First-principles data

[r2SCAN on r2SCAN+rVV10 geometries] bare GaN(10-10), surface Ga atom (bonded to 3 N, and to O of the adsorbate; 0.1 Å above the adsorbate-free surface's top heavy atom) beside reacted H2O (split into OH (on Ga) and H (on N)), coverage 1.01 per nm² (remark: other products may be lower): Bader charge of Ga (ground state) = 1.71 e, Bader charge of Ga (with the core hole, counting its charge) = 2.06 e